First-principles data

Compound & System & Functional & Remark & Result \\
\hline
silylated SiO2 (α-cristobalite, (101) face) with 2.4 –OSi(CH₃)₃ and 2.4 residual OH per nm² & N atom (in a molecule with no bond to the surface; bonded to 2 C and Hf; one of 4 alike) of intact adsorbed Hf(NEt2)4, coverage 0.61 per nm² & HSE06 ΔSCF on r2SCAN+rVV10 geometries & not checked against measurements; one of several forms of this termination & ΔBE(N 1s) relative to N bonded to 2 C and Hf in Hf(NEt2)4(g) -0.77 eV \\
m-HfO2 & nearest-neighbor S_O–Nb_Hf pair, charge 0, spin 1/2, on the O site with 3 Hf at a mean 2.08 Å, about C1 symmetry, nucleus: Nb with 6 O at 2.09 to 2.23 Å and 1 S at 2.31 Å, part of the defect and with the most spin & HSE06 & transition-metal guests' couplings missed their lab check; much of the isotropic part may be the PAW potential's error; the PAW potential put a test molecule's isotropic part far off; the orbital term is left out, and may be large & isotropic hyperfine parameter a(⁹³Nb) -222 MHz \\
gaseous InMe2(iPr-amd) & name: (N,N'-diisopropylacetamidinato)dimethylindium & binary-encounter-Bethe (BEB) theory on G0W0 levels//ωB97X-D3(BJ) & this method missed its lab check & total electron-impact ionization cross section at the peak 38.9 Å² \\